Simulation summary

Pt overlayer on Os(0001) at a temperature of 300 °C and a pressure of 100 Pa; PBE (remark: counted from water less hydrogen); energy of adsorbed O 1.82 eV
GaAs, doped with 10^17 cm⁻³ Zn, grown at 800 °C with anion share 0; r²SCAN; log10 of the holes per cm³ 17.44; acceptor level 0.0222 eV; log10 of the solubility per cm³ 19.81; supersaturation -0.970 eV
SrRuS2 in R-3m; HSE06; calculated band gap 2.03 eV
Ba2NiSi3 in P-62m; r²SCAN; formation energy -0.55 eV per atom
ThIrSn in P-62m, (11-21)-oriented surface; RPBE; barrier to splitting gaseous N2 in RPBE 1.16 eV; transition-state energy for splitting N2 in RPBE 1.16 eV
SrPd3O4 in Pm-3n; r²SCAN+rVV10; magnetic moment 0.00 μB per atom
GdBC in P-6m2; r²SCAN; calculated band gap 0.00 eV
Li2PtAs in F-43m; r²SCAN; magnetic moment 0.00 μB per atom
VRe2Si2 in P4/mbm; r²SCAN; density 11.56 g/cm³; energy above competing phases 310 meV/atom; cohesive energy 5.96 eV/atom; states at Fermi level 0.48 per eV per atom
MgO: MgO with 2 B and 1 H added, and 2 Mg removed, in charge state +1, structure 1b59aa; PBEsol; energy from the start -2.68 eV
ThNBr (thorium nitride bromide) in P4/nmm; DD-r²SCANH with spin-orbit coupling; excess of the least direct gap over the band gap by DD-r2SCANH 0.08 eV
AcIr3B in Pm-3m, (100) surface; r²SCAN+rVV10; work function 2.73 eV
LuYTe3 in R-3; HSE06; calculated band gap 1.56 eV
Ge grown at 800 °C and doped with Ga to 10^19.92 cm⁻³; HSE (25% exact exchange in Si, 33% in Ge) defect energies with mass action (remark: in holes, at the solubility limit); log10 of the doping limit per cm³ 20.64
Ag3Hg2 in P-3m1; the learned potential PET-MAD, at its own relaxed structure and not DFT's; volume in a learned potential, at its own relaxed structure 19.87 Å³ per atom; formation energy in a learned potential, at its own relaxed structures 0.066 eV per atom; energy above rivals in a learned potential, at its own relaxed structures 66 meV per atom
Ba2ZnTeO6 in Fm-3m; r²SCAN; magnetic moment 0.00 μB per atom
Heusler MgNi2Sn; r²SCAN; formation energy -0.23 eV per atom
CaCu5-type YbCu5; r²SCAN; formation energy -0.17 eV per atom
Nb5SiSb2 in I4/mcm, (211) surface; r²SCAN; work function 3.88 eV
CaThSi3 in Cmcm; r²SCAN+rVV10; magnetic moment 0.00 μB per atom
CsAgCu2S2 in C2/m, H at an interstitial site (H_i); r²SCAN+rVV10, against HSE06's band edges; defect's donor level, below the conduction-band bottom 1.93 eV; defect's acceptor level, above the valence-band top 1.61 eV; defect's deepest level, from the nearer band edge 1.05 eV
K5Ru4Zn2As6 in I4/mmm; r²SCAN+rVV10; formation energy -0.49 eV per atom
YF3 (yttrium fluoride) in P63/m, (11-20)-oriented surface; r²SCAN; surface energy 0.58 J/m²
Sc2CCl2 in R3m; r²SCAN+rVV10; formation energy -1.65 eV per atom